Computed values

## β-Si₃N₄(0001) with 6.0 OH/nm² and 6.0 NH/nm², reaction O-H* + Ru(dmpd)2 → O-Ru(dmpd)* + Hdmpd (Ru(dmpd)2 = bis(2,4-dimethylpentadienyl)ruthenium), 1.50 nm² cell, gas at 10 Pa
transition-state theory on HSE06-D3(BJ)//r²SCAN+rVV10 results
remark: r2SCAN+rVV10 missed its lab check on sticking probabilities; a lower path may exist; the saddle may be that of another motion; the slab has a lower form
log10 of net reaction events per site per second at 150 °C, disregarding competing reactions: -4.5
log10 of net reaction events per site per second at 250 °C, disregarding competing reactions: -3.8
log10 of net reaction events per site per second at 350 °C, disregarding competing reactions: -3.4
log10 of net reaction events per site per second at 450 °C, disregarding competing reactions: -3.0

## amorphous SiO₂ surface bearing 4.1 OH groups per nm², reaction O-[C4H12NSi]* + Ru(EtCp)2 → O-Ru(EtCp)* + [C4H12NSi]EtCp (Ru(EtCp)2 = bis(ethylcyclopentadienyl)ruthenium) at a full inhibitor layer of bis(dimethylamino)dimethylsilane (bound by SiMe2(NMe2)2 + H* → SiC4H12N* + C2H7N; 2.1 per nm²), less one molecule per cell,, 1.45 nm² cell, gas at 10 Pa
transition-state theory on optB88-vdW//r²SCAN+rVV10 results
remark: not checked against measurements; a higher saddle may lie on the way; an unconfirmed saddle; one patch of a glass that a learned potential made; the reference layer relaxed to a lower form; the slab has a lower form; with estimated vibrations
log10 of net reaction events per site per second at 150 °C, disregarding competing reactions: -36.2
log10 of net reaction events per site per second at 250 °C, disregarding competing reactions: -29.4
log10 of net reaction events per site per second at 350 °C, disregarding competing reactions: -25.2

## bare W(110), reaction HfI4 → HfI4* (between the inhibitors) at a full inhibitor layer of (dimethylamino)trimethylsilane (bound by SiMe3(NMe2) → SiC5H14N* + ½ H2; 2.0 per nm²), 1.48 nm² cell, gas at 10 Pa
transition-state theory on rev-vdW-DF2//r²SCAN+rVV10 results
remark: not checked against measurements; from a constrained structure, not a true saddle; other bonds change too; the inhibitors move aside, over an unknown barrier; the top may be a constrained point on the way into the layer; with estimated vibrations
log10 of net reaction events per site per second at 150 °C, disregarding competing reactions: 0.6
log10 of net reaction events per site per second at 250 °C, disregarding competing reactions: 0.3
log10 of net reaction events per site per second at 350 °C, disregarding competing reactions: 0.1

## a-WO₃ with 4.1 OH/nm² (W native oxide model), reaction Hf(NEtMe)4 → Hf(NEtMe)3* + NEtMe* (Hf(NEtMe)4 = tetrakis(ethylmethylamido)hafnium), 1.46 nm² cell, gas at 10 Pa
transition-state theory on HSE06-D3(BJ)//r²SCAN+rVV10 results
remark: r2SCAN+rVV10 missed its lab check on sticking probabilities; crowded by its periodic images; from a constrained structure, not a true saddle; one patch of a glass that a learned potential made; the product can fall back, so it assumes a further step that takes 1 s; with estimated vibrations
log10 of net reaction events per site per second at 150 °C, disregarding competing reactions: 4.0
log10 of net reaction events per site per second at 250 °C, disregarding competing reactions: 1.8
log10 of net reaction events per site per second at 350 °C, disregarding competing reactions: -1.4
log10 of net reaction events per site per second at 450 °C, disregarding competing reactions: -3.7